At the r2SCAN level, titanium-site mercury in rutile titanium dioxide (overall spin moment 1 μB when the defect charge is -1, 0 μB when it is -2) (remark: one charge is never the lowest (negative U); depends on the cell's size; from an extrapolated curve; such values missed their lab check) shows a relaxation energy (charge -1, from the geometry of charge -2) of 0.68 eV and a Huang Rhys factor (charge -1, from the geometry of charge -2) of 15.

At the HSE06 level, a copper interstitial defect in α-alumina (spin-polarized, total moment 1 μB at charge state 0 and 0 μB at charge state -1, not the lowest-energy structure but a metastable one at charge state 0) (remark: one charge is never the lowest (negative U); such values missed their lab check) shows a relaxation energy (charge 0, from the geometry of charge -1) of 2.31 eV and a relaxation energy (charge -1, from the geometry of charge 0) of 1.86 eV.